Computed values

[r²SCAN] PtCuAl3 (P3m1), Fe substituting for Pt, under +2% of biaxial strain in the (0001) plane, 1 in 9 (remark: doubtful): substitution energy E_sub = 1.97 eV
[r²SCAN] Hf2ZrTiO8 (I-42m, #121), scandium atom occupying a zirconium lattice site (ScZr), 1/4 substitution (remark: doubtful: it includes the strain energy of another functional's geometry): substitution energy E_sub = 2.98 eV
[SevenNet-l3i5+D3(BJ) (machine-learned potential)] ordered In0.25Ga0.75As (Cm, #8), phosphorus atom occupying an arsenic lattice site (PAs) (site 1 of 8), 1/24 substitution: substitution energy E_sub = -0.14 eV
[PBEsol] In2GaAlAs4 (R3m), Hg substituting for Ga, 1 in 4 (remark: doubtful: it includes the strain energy of another functional's geometry): substitution energy E_sub = 1.21 eV
[rev-vdW-DF2] Ta3Ge5Si (C2, #5), niobium atom occupying a tantalum lattice site (NbTa) (next to 7 Ge and 3 Si), 1/9 substitution (remark: doubtful: it includes the strain energy of another functional's geometry): substitution energy E_sub = -0.36 eV
[PBE] In3La3TlGa2 (P3, #143), germanium atom occupying a gallium lattice site (GeGa) (next to 3 In and 6 La), 1/6 substitution: substitution energy E_sub = -0.31 eV
[PET-MAD-S 1.6 (machine-learned potential)] TaSe2 (P63/mmc, #194), tellurium atom occupying a selenium lattice site (TeSe), 1/16 substitution (remark: doubtful: it includes the strain energy of another functional's geometry): substitution energy E_sub = 0.73 eV
[PBEsol] Sn4Si4C5Ge3 (Pm, #6), boron atom occupying a carbon lattice site (BC) (next to 2 Si and 2 Sn), 1/10 substitution: substitution energy E_sub = -1.05 eV
[PBE] M'-YTaO4 (P2/c, #13), tungsten atom occupying a tantalum lattice site (WTa), 1/4 substitution (remark: doubtful: it includes the strain energy of another functional's geometry): substitution energy E_sub = 3.65 eV
[PET-OMat-S (machine-learned potential)] BaSb2O6 (P-31m, #162), yttrium atom occupying a barium lattice site (YBa), 1/6 substitution: substitution energy E_sub = -0.08 eV
[PET-MAD-S 1.6 (machine-learned potential)] Zr3Ta2C5 (C2/m, #12), sodium atom occupying a zirconium lattice site (NaZr) (site 2 of 2), 1/9 substitution: substitution energy E_sub = 4.68 eV
[PBE+D3(BJ)] ordered W0.25Mo0.75S2 (Pmm2, #25), selenium atom occupying a sulfur lattice site (SeS) (site 1 of 4), 1/16 substitution: substitution energy E_sub = 0.55 eV
[rVV10] Cr3Ge2 (P-6m2), Si substituting for Ge (3-fold site), 1 in 12 (remark: doubtful: it includes the strain energy of another functional's geometry): substitution energy E_sub = -0.45 eV
[r²SCAN] InAlN2 (P3m1), Mg substituting for Al, 1 in 9: substitution energy E_sub = 2.35 eV
[PBE] 1T-SnSe2 (P-3m1), Ge substituting for Sn, 1 in 9 (remark: doubtful: it includes the strain energy of another functional's geometry): substitution energy E_sub = 0.78 eV
[PBEsol+D3(BJ)] 3C-GeC, phosphorus atom occupying a germanium lattice site (PGe), 1/16 substitution (remark: doubtful: it includes the strain energy of another functional's geometry): substitution energy E_sub = 0.64 eV
[PBEsol] ordered Ga0.5Al0.5P (R3m, #160), indium atom occupying an aluminum lattice site (InAl), 1/7 substitution: substitution energy E_sub = 0.51 eV
[PBEsol] rutile-type IrO2, tantalum atom occupying an iridium lattice site (TaIr), 1/8 substitution: substitution energy E_sub = -5.87 eV
[PBEsol] Si3C (R-3m, #166), sulfur atom occupying a carbon lattice site (SC), 1/8 substitution (remark: doubtful: the cell, or its vacuum, may be too small for this result): substitution energy E_sub = -0.55 eV
[r²SCAN] Fe2Ni (Immm), Zn substituting for Ni, 1 in 9 (remark: doubtful: it includes the strain energy of another functional's geometry): substitution energy E_sub = 0.45 eV
[PET-OMat-S (machine-learned potential)] half-Heusler MgCuBi (F-43m, #216), tin atom occupying a bismuth lattice site (SnBi), 1/8 substitution: substitution energy E_sub = -0.31 eV
[SevenNet-l3i5 (machine-learned potential)] alpha-SnO (P4/nmm), P substituting for O, 1 in 16 (remark: doubtful: it includes the strain energy of another functional's geometry): substitution energy E_sub = 3.73 eV
[r2SCAN+D3(BJ)] TiSn2S6 (P-3m1, #164), antimony atom occupying a tin lattice site (SbSn), 1/8 substitution: substitution energy E_sub = 1.16 eV
[r2SCAN+rVV10] ZnIn2S4 (P63mc), Ga substituting for Zn, 1 in 6 (remark: doubtful: it includes the strain energy of another functional's geometry): substitution energy E_sub = 0.19 eV
[r²SCAN] ordered Mg0.5Zn0.5Se (R3m, #160), gallium atom occupying a zinc lattice site (GaZn), 1/7 substitution: substitution energy E_sub = 1.51 eV
[PBEsol] Ti5Si3C (P63/mcm), Zr substituting for Ti (8-fold site), 1 in 20: substitution energy E_sub = 0.65 eV
[PBEsol] Ac3In (P63/mmc, #194), barium atom occupying an actinium lattice site (BaAc), 1/18 substitution: substitution energy E_sub = 0.09 eV
[r²SCAN] Hf2TaWC3 (R3m, #160), scandium atom occupying a tantalum lattice site (ScTa), 1/4 substitution (remark: doubtful: it includes the strain energy of another functional's geometry): substitution energy E_sub = -0.27 eV
[r2SCAN+D3(BJ)] MoSSe (P-6m2), As substituting for Se, 1 in 8: substitution energy E_sub = 1.67 eV
[PET-MAD-S 1.6 (machine-learned potential)] Ge2Si (C2/m), Sb substituting for Ge (next to 3 Ge and 1 Si), under +0.5% of biaxial strain in the (001) plane ({311} on the underlying cubic axes), 1 in 24: substitution energy E_sub = 0.69 eV
[PBEsol] CoCuSi2 (Pmc21, #26), palladium atom occupying a cobalt lattice site (PdCo), 1/8 substitution: substitution energy E_sub = 0.45 eV
[r²SCAN] TaW3Si8 (Fmmm), Ga substituting for Si (next to 5 Si and 5 W), 1 in 16: substitution energy E_sub = 0.64 eV